Calculations on MnCo<sub>4</sub>In<sub>3</sub> (space group R-3m, No. 166) (biaxial ε<sub>∥</sub> = +0.5%, (0001) plane) with PBEsol yield a unit cell dimension a of 4.277 angstrom, a c-axis length of 20.93 angstrom, a ρ<sub>calc</sub> of 9.543 g/cm^3, a ⟨d<sub>NN</sub>⟩ of 2.546 angstrom, a minimum distance from Mn to its nearest neighbors of 2.550 angstrom and a d<sub>max</sub> from Mn to its first coordination shell of 2.614 angstrom. Calculations on Ni<sub>2</sub>AgCu<sub>2</sub>Al<sub>5</sub> (space group C2/m, No. 12) (biaxial ε<sub>∥</sub> = -1.2%, (010) plane) with SevenNet-0 (machine-learned potential) yield a strain energy per atom of 1.956 meV atom⁻¹ and a mean in-plane stress (negative in compression) of -1.844 GPa. Calculations on Mg<sub>2</sub>MnIBr<sub>5</sub> (space group Cm, No. 8) (magnetic moments reversed on every other (110) plane) with r²SCAN yield a magnetization M of 0.00 μB per atom. Calculations on Fe6CoMn2Ni3 (space group P4mm) with MGGAC yield a DOS near E<sub>F</sub> (about ±0.4 eV) of 0.669 states/eV per atom, a spin polarization near the Fermi level of -31.70 % and a maximum site-projected spin moment of 3.148 Bohr magnetons. With optB88-vdW, we obtain for LaIrCoO6 (space group P312) (at 2 GPa) a magnetization M of 0.28 μB per atom. Calculations on LiGaCl<sub>4</sub> (space group I-4, No. 82) with PET-MAD-S 1.6 (machine-learned potential) yield an average volume per atom of 26.9 A^3/atom. Calculations on NbMo (space group Pm-3m, No. 221) (-2% [110] uniaxial strain) with PBEsol (remark: without LO-TO splitting) yield a highest optical phonon frequency at Γ of 264 1/cm. With SCC-DFTB+LJ (tight binding), we obtain for C<sub>24</sub>H<sub>28</sub>N<sub>2</sub>O<sub>4</sub> (space group C2/c, No. 15) (at 2 GPa) (remark: doubtful) a direction-averaged hole mass m<sub>h</sub> (harmonic mean) of 3.804 m0. With PBEsol, we obtain for LaAlO (space group P4/nmm, No. 129) (biaxial ε<sub>∥</sub> = +1%, (001) plane) a DOS near E<sub>F</sub> (about ±0.2 eV) of 0.547 states/eV per atom, a strain energy per atom of 1.421 meV atom⁻¹ and a mean in-plane stress (negative in compression) of 1.096 GPa. Calculations on CuScSeTe (space group R3m, No. 160) with LDA yield an average volume per atom of 25.5 A^3/atom. With PET-OMat-S (machine-learned potential), we obtain for PdPt<sub>3</sub>Se<sub>8</sub> (space group R-3, No. 148) (under biaxial strain of +2.4% in the (0001) plane, other dimensions fixed) a strain energy per atom of 10.66 meV atom⁻¹ and a mean in-plane stress (negative in compression) of 3.344 GPa. With r²SCAN, we obtain for Pd5AuSn3 (space group P63/mcm) (at 2.5 GPa) a volume change of -1.614 %.